First-principles data

Task: estimate the r²SCAN result for RbZn2(BO3)Cl2 (R32) (at 300 K).
Answer: lattice thermal conductivity within one 100 nm grain (a) 1.4 W/(m K), lattice thermal conductivity within one 100 nm grain (b) 1.4 W/(m K) and lattice thermal conductivity within one 100 nm grain (c) 0.69 W/(m K)

Task: estimate the r²SCAN result for BaSO4 (Pnma) (at 300 K).
Answer: lattice thermal conductivity within one 100 nm grain (a) 1.1 W/(m K), lattice thermal conductivity within one 100 nm grain (b) 0.98 W/(m K) and lattice thermal conductivity within one 100 nm grain (c) 0.88 W/(m K)

Q: What does r²SCAN give for HfTa(PO4)3 (R3c) (at 300 K)?
A: The lattice thermal conductivity within one 100 nm grain (a) is 1.4 W/(m K), the lattice thermal conductivity within one 100 nm grain (b) is 1.4 W/(m K) and the lattice thermal conductivity within one 100 nm grain (c) is 1.2 W/(m K).

Q: What does r²SCAN give for CsNa2Be6(BO3)5 (C2) (at 300 K)?
A: The lattice thermal conductivity within one 100 nm grain (b) is 1.9 W/(m K).

Q: What does r²SCAN give for CuP2O6 (C2/c) (at 300 K)?
A: The lattice thermal conductivity within one 100 nm grain (a) is 0.94 W/(m K), the lattice thermal conductivity within one 100 nm grain (b) is 1.8 W/(m K) and the lattice thermal conductivity within one 100 nm grain (c) is 1.9 W/(m K).

Task: estimate the r²SCAN result for SnV4O12 (C2) (at 300 K).
Answer: lattice thermal conductivity within one 100 nm grain (a) 1.2 W/(m K), lattice thermal conductivity within one 100 nm grain (b) 1.1 W/(m K) and lattice thermal conductivity within one 100 nm grain (c) 1.9 W/(m K)

Q: What does r2SCAN+rVV10 give for BSeF (R3m) (at 300 K)?
A: The lattice thermal conductivity within one 100 nm grain (a) is 13 W/(m K), the lattice thermal conductivity within one 100 nm grain (b) is 13 W/(m K) and the lattice thermal conductivity within one 100 nm grain (c) is 1.7 W/(m K).

Task: estimate the r2SCAN+U result for CaMnP4O12 (C2/c) (at 300 K).
Answer: lattice thermal conductivity within one 100 nm grain (b) 1.3 W/(m K) and lattice thermal conductivity within one 100 nm grain (c) 1.1 W/(m K)

Q: What does r²SCAN give for Ca4TbO(BO3)3 (Cm) (at 300 K)?
A: The lattice thermal conductivity within one 100 nm grain (c) is 1.9 W/(m K).

Task: estimate the r²SCAN result for SiO2 (P21/c) (at 300 K).
Answer: lattice thermal conductivity within one 100 nm grain (a) 3.7 W/(m K), lattice thermal conductivity within one 100 nm grain (b) 5.4 W/(m K) and lattice thermal conductivity within one 100 nm grain (c) 4.2 W/(m K)

Task: estimate the r²SCAN result for K3PuO4(OH)2·2H2O (P2_1/c) (at 300 K).
Answer: lattice thermal conductivity within one 100 nm grain (c) 1.0 W/(m K)

Q: What does r²SCAN give for CaLaO(BO3) (Pnma) (at 300 K)?
A: The lattice thermal conductivity within one 100 nm grain (a) is 1.1 W/(m K), the lattice thermal conductivity within one 100 nm grain (b) is 2.3 W/(m K) and the lattice thermal conductivity within one 100 nm grain (c) is 1.2 W/(m K).

Q: What does r²SCAN give for CoCN2 (P6_3/mmc) (at 300 K)?
A: The lattice thermal conductivity within one 100 nm grain (a) is 6.8 W/(m K), the lattice thermal conductivity within one 100 nm grain (b) is 6.8 W/(m K) and the lattice thermal conductivity within one 100 nm grain (c) is 8.3 W/(m K).

Task: estimate the r²SCAN result for ThB2O5 (C2/c) (at 300 K).
Answer: lattice thermal conductivity within one 100 nm grain (a) 2.8 W/(m K), lattice thermal conductivity within one 100 nm grain (b) 2.1 W/(m K) and lattice thermal conductivity within one 100 nm grain (c) 1.9 W/(m K)

Task: estimate the r²SCAN result for CsAlSiO4 (Pna2_1) (at 300 K).
Answer: lattice thermal conductivity within one 100 nm grain (a) 0.99 W/(m K), lattice thermal conductivity within one 100 nm grain (b) 2.6 W/(m K) and lattice thermal conductivity within one 100 nm grain (c) 2.7 W/(m K)

Task: estimate the r²SCAN result for YScGe2O7 (C2) (at 300 K).
Answer: lattice thermal conductivity within one 100 nm grain (a) 3.0 W/(m K), lattice thermal conductivity within one 100 nm grain (b) 2.1 W/(m K) and lattice thermal conductivity within one 100 nm grain (c) 2.6 W/(m K)

Q: What does r²SCAN give for ZnH2Se2O8 (P2_1/c) (at 300 K)?
A: The lattice thermal conductivity within one 100 nm grain (a) is 1.6 W/(m K) and the lattice thermal conductivity within one 100 nm grain (c) is 1.1 W/(m K).

Q: What does r2SCAN+U give for CuCrF6 (R-3) (at 300 K)?
A: The lattice thermal conductivity within one 100 nm grain (a) is 8.4 W/(m K), the lattice thermal conductivity within one 100 nm grain (b) is 8.4 W/(m K) and the lattice thermal conductivity within one 100 nm grain (c) is 12 W/(m K).

Q: What does r²SCAN give for Sc2(SeO3)3 (P6_3/m) (at 300 K)?
A: The lattice thermal conductivity within one 100 nm grain (a) is 0.78 W/(m K), the lattice thermal conductivity within one 100 nm grain (b) is 0.78 W/(m K) and the lattice thermal conductivity within one 100 nm grain (c) is 2.7 W/(m K).

Task: estimate the r²SCAN result for Na2Si2O5 (Pbcn) (at 300 K).
Answer: lattice thermal conductivity within one 100 nm grain (a) 3.0 W/(m K), lattice thermal conductivity within one 100 nm grain (b) 3.4 W/(m K) and lattice thermal conductivity within one 100 nm grain (c) 2.3 W/(m K)

Q: What does r²SCAN give for RbBe2F5 (C2) (at 300 K)?
A: The lattice thermal conductivity within one 100 nm grain (a) is 2.3 W/(m K), the lattice thermal conductivity within one 100 nm grain (b) is 2.2 W/(m K) and the lattice thermal conductivity within one 100 nm grain (c) is 0.83 W/(m K).

Q: What does r²SCAN give for gunningite (ZnSO4·H2O) (at 300 K)?
A: The lattice thermal conductivity within one 100 nm grain (a) is 3.2 W/(m K), the lattice thermal conductivity within one 100 nm grain (b) is 2.5 W/(m K) and the lattice thermal conductivity within one 100 nm grain (c) is 2.4 W/(m K).

Q: What does r²SCAN give for berlinite (AlPO4) (P3121) (at 300 K)?
A: The lattice thermal conductivity within one 100 nm grain (a) is 3.0 W/(m K), the lattice thermal conductivity within one 100 nm grain (b) is 3.0 W/(m K) and the lattice thermal conductivity within one 100 nm grain (c) is 6.1 W/(m K).

Q: What does r²SCAN give for BaPdO3 (P6_3cm) (at 300 K)?
A: The lattice thermal conductivity within one 100 nm grain (a) is 1.6 W/(m K), the lattice thermal conductivity within one 100 nm grain (b) is 1.6 W/(m K) and the lattice thermal conductivity within one 100 nm grain (c) is 23 W/(m K).